* EuFe₂Cl₈ (space group P2/c, #13), 151Eu Mössbauer spectrum: r2SCAN+rVV10 Eu Mössbauer shift δ (w.r.t. EuF₃) -10.0 mm/s, eQV_zz(Eu) 3.77 mm/s, zz component of the Eu electric-field-gradient tensor in its principal axis system 3.00 ×10²¹ V/m², asymmetry parameter of the electric field gradient at Eu 0.07
* Eu₂BN₂Br (space group R3̄m, #166), 151Eu Mössbauer spectrum: r2SCAN Eu Mössbauer shift δ (w.r.t. EuF₃) -11.3 mm/s, eQV_zz(Eu) 24.59 mm/s, zz component of the Eu electric-field-gradient tensor in its principal axis system 19.6 ×10²¹ V/m², asymmetry parameter of the electric field gradient at Eu 0.00
* Rb₃Eu(PO₄)₂ (space group P3̄m1, #164), 151Eu Mössbauer spectrum: r2SCAN Eu Mössbauer shift δ (w.r.t. EuF₃) 0.8 mm/s
* RaEu₂NiO₅ (space group Immm, #71), 151Eu Mössbauer spectrum: r2SCAN Eu Mössbauer shift δ (w.r.t. EuF₃) 1.0 mm/s
* EuPo (space group Fm-3m), 151Eu Mössbauer spectrum: r2SCAN+rVV10 Eu Mössbauer shift δ (w.r.t. EuF₃) -12.3 mm/s, eQV_zz(Eu) 0.00 mm/s
* EuAcAl3O7 (space group P21), 151Eu Mössbauer spectrum: r2SCAN Eu Mössbauer shift δ (w.r.t. EuF₃) -13.8 mm/s, eQV_zz(Eu) -19.44 mm/s, zz component of the Eu electric-field-gradient tensor in its principal axis system -15.5 ×10²¹ V/m², asymmetry parameter of the electric field gradient at Eu 0.59
* Na3Eu2(BO3)3 (space group Amm2), 151Eu Mössbauer spectrum: r2SCAN Eu Mössbauer shift δ (w.r.t. EuF₃) 0.6 mm/s
* EuNi₅As₃ (space group Cmcm, #63), 151Eu Mössbauer spectrum: r2SCAN Eu Mössbauer shift δ (w.r.t. EuF₃) -10.2 mm/s, eQV_zz(Eu) 1.85 mm/s, zz component of the Eu electric-field-gradient tensor in its principal axis system 1.47 ×10²¹ V/m², asymmetry parameter of the electric field gradient at Eu 0.66
* TlEuOs₂O₈ (space group C2/c, #15), 151Eu Mössbauer spectrum: r2SCAN Eu Mössbauer shift δ (w.r.t. EuF₃) -4.2 mm/s
* EuNb₆Cl₁₈ (space group R3̄, #148), 151Eu Mössbauer spectrum: r2SCAN+rVV10 Eu Mössbauer shift δ (w.r.t. EuF₃) -7.6 mm/s
* EuZn₂Ge₂ (space group I4/mmm, #139), 151Eu Mössbauer spectrum: r2SCAN Eu Mössbauer shift δ (w.r.t. EuF₃) -11.2 mm/s, eQV_zz(Eu) 5.25 mm/s, zz component of the Eu electric-field-gradient tensor in its principal axis system 4.18 ×10²¹ V/m², asymmetry parameter of the electric field gradient at Eu 0.00
* Eu₂Ta₂O₇Cl₂ (space group C2/m, #12), 151Eu Mössbauer spectrum: r2SCAN Eu Mössbauer shift δ (w.r.t. EuF₃) 0.3 mm/s
* Sr₂EuAmO₆ (space group P2₁/c, #14), 151Eu Mössbauer spectrum: r2SCAN Eu Mössbauer shift δ (w.r.t. EuF₃) 2.2 mm/s
* EuSi(PO₄)₂ (space group C2/m, #12), 151Eu Mössbauer spectrum: r2SCAN Eu Mössbauer shift δ (w.r.t. EuF₃) -15.9 mm/s, eQV_zz(Eu) -18.28 mm/s, zz component of the Eu electric-field-gradient tensor in its principal axis system -14.5 ×10²¹ V/m², asymmetry parameter of the electric field gradient at Eu 0.16
* EuIrP (space group P2₁3, #198), 151Eu Mössbauer spectrum: r2SCAN Eu Mössbauer shift δ (w.r.t. EuF₃) -8.1 mm/s, eQV_zz(Eu) -0.46 mm/s, zz component of the Eu electric-field-gradient tensor in its principal axis system -0.36 ×10²¹ V/m², asymmetry parameter of the electric field gradient at Eu 0.00
* EuIrIn4 (space group Pmma), 151Eu Mössbauer spectrum: r2SCAN Eu Mössbauer shift δ (w.r.t. EuF₃) -9.7 mm/s, eQV_zz(Eu) -12.25 mm/s, zz component of the Eu electric-field-gradient tensor in its principal axis system -9.74 ×10²¹ V/m², asymmetry parameter of the electric field gradient at Eu 0.89
* Pb2EuAtF5 (space group P4/nmm), 151Eu Mössbauer spectrum: r2SCAN Eu Mössbauer shift δ (w.r.t. EuF₃) -15.7 mm/s, eQV_zz(Eu) 5.79 mm/s, zz component of the Eu electric-field-gradient tensor in its principal axis system 4.60 ×10²¹ V/m², asymmetry parameter of the electric field gradient at Eu 0.00
* EuAg5 (space group P6/mmm), 151Eu Mössbauer spectrum: r2SCAN Eu Mössbauer shift δ (w.r.t. EuF₃) -9.6 mm/s, eQV_zz(Eu) 11.03 mm/s, zz component of the Eu electric-field-gradient tensor in its principal axis system 8.78 ×10²¹ V/m², asymmetry parameter of the electric field gradient at Eu 0.00
* EuPaAs₂ (space group R3̄m, #166), 151Eu Mössbauer spectrum: r2SCAN+rVV10 Eu Mössbauer shift δ (w.r.t. EuF₃) -8.8 mm/s, eQV_zz(Eu) -2.99 mm/s, zz component of the Eu electric-field-gradient tensor in its principal axis system -2.38 ×10²¹ V/m², asymmetry parameter of the electric field gradient at Eu 0.00
* EuSbO2Br (space group Cmcm), 151Eu Mössbauer spectrum: r2SCAN Eu Mössbauer shift δ (w.r.t. EuF₃) -13.5 mm/s, eQV_zz(Eu) 6.58 mm/s, zz component of the Eu electric-field-gradient tensor in its principal axis system 5.23 ×10²¹ V/m², asymmetry parameter of the electric field gradient at Eu 0.19
* Eu2Co2GeC (space group Immm), 151Eu Mössbauer spectrum: r2SCAN Eu Mössbauer shift δ (w.r.t. EuF₃) -6.6 mm/s, eQV_zz(Eu) 17.46 mm/s, zz component of the Eu electric-field-gradient tensor in its principal axis system 13.9 ×10²¹ V/m², asymmetry parameter of the electric field gradient at Eu 0.56
* SrEuNiO₂Br₂ (space group I4mm, #107), 151Eu Mössbauer spectrum: r2SCAN Eu Mössbauer shift δ (w.r.t. EuF₃) -10.6 mm/s, eQV_zz(Eu) 9.28 mm/s, zz component of the Eu electric-field-gradient tensor in its principal axis system 7.39 ×10²¹ V/m², asymmetry parameter of the electric field gradient at Eu 0.29
* EuZrF₇ (space group P2₁, #4), 151Eu Mössbauer spectrum: r2SCAN Eu Mössbauer shift δ (w.r.t. EuF₃) 1.9 mm/s
* NaEuAsS4 (space group Ama2), 151Eu Mössbauer spectrum: r2SCAN Eu Mössbauer shift δ (w.r.t. EuF₃) -11.8 mm/s, eQV_zz(Eu) -14.54 mm/s, zz component of the Eu electric-field-gradient tensor in its principal axis system -11.6 ×10²¹ V/m², asymmetry parameter of the electric field gradient at Eu 0.16